Calculated properties

When tin arsenide (100) in I4mm (4.0 Å film) is calculated with PET-OMat-S (machine-learned potential), the surface energy is 0.41 J/m2.
We ran PBEsol on a neutral F monovacancy (site 1 of 3) in cupric hexafluorosilicate in P-1 (32-atom cell, from the pure elements) (remark: doubtful) and found that its formation energy is 2.61 eV.
We ran HSE06 on Re on the Cu site in MgCu2SiS4 in Pmn2_1 (1 in 8) and found that its substitution energy is 4.74 eV.
When a neutral Cu-on-Si antisite in Cu2MnSiS4 in I-42m (32-atom cell) is calculated with r2SCAN, the net spin moment of the cell is 17 μB and the largest spin moment on one atom is 4.291 μB.
When La2Zn2SiGe in C2221 is calculated with SOGGA, the formation energy is -0.67 eV/atom.
We ran r²SCAN+D3(BJ) on a neutral S monovacancy in TiPtSTe3 in P3m1 (24-atom cell) and found that its density of states within about 0.4 eV of the Fermi level is 0.329 states/eV per atom, its spin polarisation near the Fermi level is 35.42 %, its net spin moment of the cell is 2.337 μB and its largest spin moment on one atom is 0.722 μB.
When Cs2SnCl2At2 in I4/mmm is calculated with r²SCAN+D3(BJ)-ATM, the calculated band gap is 1.70 eV.
When TaCo3 (100) in I4/mmm (3.6 Å film) is calculated with PBEsol+DMFT, the largest lasting moment of a d shell in the paramagnet is 0.709 μB, the largest instantaneous moment of a d shell is 1.574 μB and the mass enhancement of the quasiparticles is 2.271.